DFT results

* ZnMg5O6 in P-4m2, at 6 GPa: DD-r²SCANH calculated smallest direct gap 6.083 eV
* ordered FrLiHgTe0.5Se1.5 in C2: r²SCAN+D3(BJ) directional harmonic mean hole mass ⟨1/m_h*⟩⁻¹ 0.476 m_0
* InZn2Ca in P4/mmm: AM05 (remark: doubtful) Fermi-surface average of v_F 7.924 10⁵ m/s
* WNbTa4 in C2/m, (010) plane strained biaxially by -1.6%: r2SCAN calculated VBM–CBM gap 0.00 eV
* C11b AlCr2, (110) plane strained biaxially by +1.6%: MACE-MPA-0 (machine-learned potential) (remark: without LO-TO splitting) highest optical phonon frequency at Γ 320 1/cm
* ScMgTlCl6 in P312: PET-OMat-S (machine-learned potential) E_form -2.00 eV per atom
* Hf3Te2 in I4/mmm, uniaxial strain ε = +4.5% along [100]: rVV10 (remark: without LO-TO splitting) highest optical phonon frequency at Γ 166 1/cm
* PbSnTe2 in R3m, +2.4% uniaxial strain along [1-100]: r2SCAN lowest optical phonon frequency at Γ (imaginary shown as negative) 37.04 1/cm